Formula	Space group	Method	Result
γ-Y2Si2O7	P21/c	G₀W₀@r²SCAN	bandgap calculated with G0W0 7.76 eV
Al2O3 (100) (C2/m) on RuAs2 (010) (Pnnm)	-	r²SCAN+rVV10 with HSE06 band edges	valence band lineup (Al2O3 measured from RuAs2) -1.10 eV; conduction band lineup (Al2O3 measured from RuAs2) 4.54 eV